According to hybrid DFT (HSE06), Al4 S1 Sb4 Zn1 [R3m] (+2.25% shear strain between [0001] and [1-100]) has a ⟨d_NN⟩ of 2.558 Å, a minimum first-shell distance around Zn of 2.573 Å and a longest Zn–neighbour distance in the first coordination sphere of 2.627 Å.

According to DFT (r2SCAN), C3 Ta2 V2 [R3m] (on the lattice of Ta2Nb2C3) has a ⟨d_NN⟩ of 2.170 Å and a mean distance between the V site and its first-shell neighbors of 2.166 Å.

According to DFT (r2SCAN), Au1 Ca2 Ni2 [Immm] (on the lattice of Ca2RhNi2) has a ⟨d_NN⟩ of 2.589 Å and an average Au-site bond length (4 nearest neighbors) of 2.507 Å.

According to DFT (r2SCAN), Co1 Ge1 Mn2 [F-43m] (+3% shear strain between [110] and [001]) (remark: doubtful: the run may have ended in a false, metastable or unconverged electronic or spin state) has a ⟨d_NN⟩ of 2.528 Å, a minimum first-shell distance around Co of 2.515 Å and a longest Co–neighbour distance in the first coordination sphere of 2.644 Å.

According to DFT (r2SCAN), La2 Ni3 Sn1 [P-6m2] (on the lattice of La2Ni3Ge) has a ⟨d_NN⟩ of 2.593 Å and an average Sn-site bond length (3 nearest neighbors) of 2.377 Å.

According to DFT (r2SCAN), Al3 Ru2 Zn1 [Cmmm] (on the lattice of Ru2AuAl3) has a ⟨d_NN⟩ of 2.579 Å and an average Zn-site bond length (14 nearest neighbors) of 2.810 Å.

At the DFT (r2SCAN) level, Co6 Ge1 Si2 Zn3 [Cmmm] (+2% biaxial strain in the (001) plane, other dimensions held) shows a ⟨d_NN⟩ of 2.402 Å, a minimum first-shell distance around Co of 2.346 Å and a longest Co–neighbour distance in the first coordination sphere of 2.845 Å.

According to DFT (r2SCAN), Na1 Se1 [P6_3/mmc] (on the lattice of NaS) has a ⟨d_NN⟩ of 2.764 Å and a mean distance between the Se site and its first-shell neighbors of 2.677 Å.

At the DFT (r2SCAN) level, B3 Bi1 P2 [P3m1] (on the lattice of B3P2Sb) shows a ⟨d_NN⟩ of 1.998 Å and an average Bi-site bond length (4 nearest neighbors) of 2.220 Å.

According to DFT (r2SCAN), C1 Hf3 N3 Nb1 [Pmmm] (on the lattice of Hf3ZrCN3) has a ⟨d_NN⟩ of 2.273 Å and an average Nb-site bond length (6 nearest neighbors) of 2.301 Å.

At the DFT (r2SCAN) level, La1 P2 Ti1 [R-3m] (on the lattice of LaScP2) shows a ⟨d_NN⟩ of 2.775 Å and an average Ti-site bond length (6 nearest neighbors) of 2.690 Å.

At the DFT (r2SCAN) level, cotunnite HfO2 [Pnma] (+2.4% biaxial strain in the (001) plane, other dimensions held) shows a ⟨d_NN⟩ of 2.136 Å, a minimum first-shell distance around Hf of 2.125 Å and a longest Hf–neighbour distance in the first coordination sphere of 2.642 Å.